{"formula": "gas-phase dissociative electron attachment e⁻ + SnPhCl3 → SnCl3⁻ + Ph", "xc": "PBE0-D3(BJ)//ωB97X-D3(BJ)", "remark": "not checked against measurements", "reaction threshold energy from thermochemistry at 0 K [eV]": -0.84}
{"formula": "OAc⁻ + Co(OAc) fragmentation channel in DEA to gaseous Co(OAc)2", "xc": "r²SCAN-D4//ωB97X-D3(BJ)", "remark": "not checked against measurements", "reaction threshold energy from thermochemistry at 0 K [eV]": 1.72}
{"formula": "dissociative attachment process e + TaCl3I → I⁻ + TaCl3 in the gas phase", "xc": "CCSD(T)//ωB97X-D3(BJ)", "remark": "not checked against measurements; a ground state's spin is unsure", "reaction threshold energy from thermochemistry at 0 K [eV]": -0.12}
{"formula": "gas-phase dissociative ionization e⁻ + SiHEt3 → SiEt3⁺ + H + 2 e⁻", "xc": "ωB97M-V//ωB97X-D3(BJ)", "remark": "not checked against measurements", "reaction threshold energy from thermochemistry at 0 K [eV]": 9.89}
{"formula": "gas-phase ion-pair formation e⁻ + Ru(allyl)I(CO)2 → RuI(CO)2⁻ + allyl⁺ + e⁻", "xc": "B2GP-PLYP-D3(BJ)//ωB97X-D3(BJ)", "remark": "not checked against measurements", "reaction threshold energy from thermochemistry at 0 K [eV]": 7.51}
{"formula": "the gas-phase dissociative electron attachment e⁻ + BMe(OEt) → B(OEt)⁻ (as loosely held pieces) + CH3", "xc": "CCSD(T)//ωB97X-D3(BJ)", "remark": "not checked against measurements", "reaction threshold energy from thermochemistry at 0 K [eV]": 1.44}
{"formula": "dissociative electron attachment to gas-phase WH4 yielding WH3⁻ + H", "xc": "B2GP-PLYP-D3(BJ)//ωB97X-D3(BJ)", "remark": "not checked against measurements", "reaction threshold energy from thermochemistry at 0 K [eV]": 2.10}
{"formula": "dissociative electron attachment to gas-phase IF7 yielding IF6⁻ + F", "xc": "CCSD(T)//ωB97X-D3(BJ)", "remark": "not checked against measurements", "reaction threshold energy from thermochemistry at 0 K [eV]": -3.27}
{"formula": "the gas-phase dissociative ionization e⁻ + Ti(NH2)2 → Ti(NH2) + NH2⁺ + 2 e⁻", "xc": "PBE0-D3(BJ)//ωB97X-D3(BJ)", "remark": "not checked against measurements", "reaction threshold energy from thermochemistry at 0 K [eV]": 15.02}
{"formula": "gas-phase dissociative ionization e⁻ + MgH(tBu) → MgH + tBu⁺ + 2 e⁻", "xc": "PBE0-D3(BJ)//ωB97X-D3(BJ)", "remark": "not checked against measurements", "reaction threshold energy from thermochemistry at 0 K [eV]": 8.56}
{"formula": "gas-phase ion-pair formation e⁻ + GaMe2(SMe) → GaMe(SMe)⁺ + CH3⁻ + e⁻", "xc": "ωB97M-V//ωB97X-D3(BJ)", "remark": "not checked against measurements", "reaction threshold energy from thermochemistry at 0 K [eV]": 9.50}
{"formula": "gas-phase dissociative ionization e⁻ + IrMeF3 → IrF3⁺ + CH3 + 2 e⁻", "xc": "ωB97M-V//ωB97X-D3(BJ)", "remark": "not checked against measurements; includes a large, rough spin-orbit shift; a ground state's spin is unsure", "reaction threshold energy from thermochemistry at 0 K [eV]": 12.93}
{"formula": "dissociative electron attachment to gas-phase IrF(CO)2 yielding Ir(CO)2⁻ + F", "xc": "ωB97M-V//ωB97X-D3(BJ)", "remark": "not checked against measurements", "reaction threshold energy from thermochemistry at 0 K [eV]": 2.91}
{"formula": "gas-phase dissociative ionization e⁻ + SiCl3(OMe) → SiCl3 + OCH3⁺ (rearranged) + 2 e⁻", "xc": "B2GP-PLYP-D3(BJ)//ωB97X-D3(BJ)", "remark": "not checked against measurements", "reaction threshold energy from thermochemistry at 0 K [eV]": 12.19}
{"formula": "the gas-phase dissociative electron attachment e⁻ + SnHF → SnF + H⁻", "xc": "CCSD(T)//ωB97X-D3(BJ)", "remark": "not checked against measurements", "reaction threshold energy from thermochemistry at 0 K [eV]": 1.84}
{"formula": "gas-phase ion-pair formation e⁻ + GaMe(OSiH3) → GaMe⁺ + SiH3O⁻ + e⁻", "xc": "r²SCAN-D4//ωB97X-D3(BJ)", "remark": "not checked against measurements", "reaction threshold energy from thermochemistry at 0 K [eV]": 7.85}